Computed values

Compound, Symmetry, Case, Functional, Remark, Result
Sr2FeZnO6, "Fm-3m, no. 225", at 3 GPa, WC, -, density of states within about 0.2 eV of the Fermi level 0.420 states/eV per atom; spin polarisation near the Fermi level -84.31 %; largest spin moment on one atom 2.334 μB
IrO3, "R-3c, no. 167", +2% biaxial strain in the (11-20) plane, DFT-PBEsol, -, "density of states within about 0.2 eV of the Fermi level 0.513 states/eV per atom; energy relative to the unstrained cell 7.277 meV/atom; mean in-plane stress, positive in tension 5.595 GPa"
L12 VPd3, -, -1% biaxial strain in the (001) plane, AM05, -, "density of states within about 0.2 eV of the Fermi level 1.140 states/eV per atom; spin polarisation near the Fermi level 89.11 %; largest spin moment on one atom 1.274 μB; energy relative to the unstrained cell 2.685 meV/atom; mean in-plane stress, positive in tension -2.966 GPa"
hcp Pt, -, -, DFT-PBEsol, doubtful, density of states within about 0.2 eV of the Fermi level 1.858 states/eV per atom
Fe5Pt4Co, Pmmm, -, DFT-PBEsol, -, density of states within about 0.2 eV of the Fermi level 0.783 states/eV per atom; spin polarisation near the Fermi level -47.31 %; largest spin moment on one atom 2.852 μB
MgSc2Zr, "P4/mmm, no. 123", -, DFT-HSE06, -, density of states within about 0.2 eV of the Fermi level 0.581 states/eV per atom; mean Fermi velocity 3.764 10⁵ m/s
rhombohedral LaNiO3, -, +3% biaxial strain in the (0001) plane, DFT-PBEsol, -, "density of states within about 0.2 eV of the Fermi level 0.436 states/eV per atom; energy relative to the unstrained cell 17.20 meV/atom; mean in-plane stress, positive in tension 8.369 GPa"
L21 MnFe2Si, -, -2% biaxial strain in the (001) plane, DFT-r2SCAN, -, density of states within about 0.2 eV of the Fermi level 0.875 states/eV per atom; mean Fermi velocity 3.129 10⁵ m/s; spin polarisation near the Fermi level -27.71 %; largest spin moment on one atom 2.561 μB
NbMo2S4Se2, P3m1, -, rev-vdW-DF2, -, density of states within about 0.2 eV of the Fermi level 0.361 states/eV per atom
MoSiO2, "P3m1, no. 156", -, rev-vdW-DF2, -, density of states within about 0.2 eV of the Fermi level 0.325 states/eV per atom; mean Fermi velocity 5.543 10⁵ m/s
Ca2SnPbAsP, P4mm, -, rSCAN, -, density of states within about 0.2 eV of the Fermi level 0.225 states/eV per atom
UFe4Al, F-43m, -, DFT-r2SCAN, doubtful, density of states within about 0.2 eV of the Fermi level 1.221 states/eV per atom; spin polarisation near the Fermi level -53.28 %; largest spin moment on one atom 2.557 μB
LaMnP2, "R-3m, no. 166", on the lattice of LaTiP2, DFT-r2SCAN, -, density of states within about 0.2 eV of the Fermi level 0.626 states/eV per atom; mean Fermi velocity 4.679 10⁵ m/s; spin polarisation near the Fermi level 63.60 %; largest spin moment on one atom 3.759 μB
ordered Hf2Sc0.5Ga0.5N, "P-6m2, no. 187", -, DFT (LDA), -, density of states within about 0.2 eV of the Fermi level 0.590 states/eV per atom
Sc2PBi, P63/mmc, -, TM, -, density of states within about 0.2 eV of the Fermi level 0.639 states/eV per atom
CoRhAs2, "P-3m1, no. 164", -, DFT (LDA), -, density of states within about 0.2 eV of the Fermi level 0.648 states/eV per atom; mean Fermi velocity 4.988 10⁵ m/s
Zr2PdMn3Al2, "P3m1, no. 156", -, DFT-HSE06, -, density of states within about 0.2 eV of the Fermi level 0.264 states/eV per atom; spin polarisation near the Fermi level -7.39 %; largest spin moment on one atom 4.090 μB
SrCuO2, Cmcm, +2% uniaxial strain along [010], DFT-PBEsol, -, density of states within about 0.2 eV of the Fermi level 0.735 states/eV per atom; spin polarisation near the Fermi level -1.83 %; largest spin moment on one atom 0.087 μB
MgHfYAg, "P4mm, no. 99", -, DFT-HSE06, -, density of states within about 0.2 eV of the Fermi level 0.789 states/eV per atom; mean Fermi velocity 3.694 10⁵ m/s
Cs2RuCl5Br, "I4mm, no. 107", -1.5% uniaxial strain along [100], DFT-r2SCAN, -, "density of states within about 0.2 eV of the Fermi level 0.551 states/eV per atom; spin polarisation near the Fermi level -100 %; largest spin moment on one atom 1.506 μB; energy relative to the unstrained cell 0.602 meV/atom; uniaxial stress, positive in tension -0.322 GPa"
Cu2InBi3, "Amm2, no. 38", -, DFT-PBEsol, -, density of states within about 0.2 eV of the Fermi level 0.391 states/eV per atom
V2Pt3, Immm, "+3% biaxial strain in the (100) plane, other dimensions held", DFT-PBEsol, -, "density of states within about 0.2 eV of the Fermi level 0.856 states/eV per atom; energy relative to the unstrained cell 46.56 meV/atom; mean in-plane stress, positive in tension 16.51 GPa"
Pd5Li, Cmmm, on the lattice of Pd5Cu, DFT-r2SCAN, -, density of states within about 0.2 eV of the Fermi level 1.086 states/eV per atom
Co4PdPt, "Cm, no. 8", on the lattice of Co4PdNi, DFT-HSE06, -, density of states within about 0.2 eV of the Fermi level 0.331 states/eV per atom; spin polarisation near the Fermi level -36.34 %; largest spin moment on one atom 2.112 μB
TiAl2, "Cmcm, no. 63", -, OFR2, -, density of states within about 0.2 eV of the Fermi level 0.710 states/eV per atom
LaNi2Al2, "P4/nmm, no. 129", on the lattice of LaPd2Al2, MS0, -, density of states within about 0.2 eV of the Fermi level 0.845 states/eV per atom
ZrNi2In5, I4/mmm, -, AM05, -, density of states within about 0.2 eV of the Fermi level 0.374 states/eV per atom
Y4SnSbS2, P2/m, -, DFT-HSE06, -, density of states within about 0.2 eV of the Fermi level 0.272 states/eV per atom; shear modulus (Hill average) 43.35 GPa; Young's modulus (Hill average) 107.9 GPa; Poisson's ratio (Hill average) 0.245; longitudinal speed of sound in a polycrystal 4.875 km/s; transverse speed of sound in a polycrystal 2.833 km/s
Cr3Ge, "Pm-3n, no. 223", -1.5% biaxial strain in the (111) plane, MS-B86bl, "doubtful: the average over energy may be far from the value at the Fermi level itself, and can even change the other way", density of states within about 0.2 eV of the Fermi level 0.709 states/eV per atom
Mo2As2P, "Cm, no. 8", -, r²SCAN+SOC, -, density of states within about 0.2 eV of the Fermi level 0.263 states/eV per atom
TaIrCo4, "F-43m, no. 216", +0.75% biaxial strain in the (001) plane, HISS, -, density of states within about 0.2 eV of the Fermi level 0.468 states/eV per atom; spin polarisation near the Fermi level -28.22 %; largest spin moment on one atom 2.027 μB
MgYCu2, "P6_3/mmc, no. 194", -, DFT-HSE06, -, density of states within about 0.2 eV of the Fermi level 0.566 states/eV per atom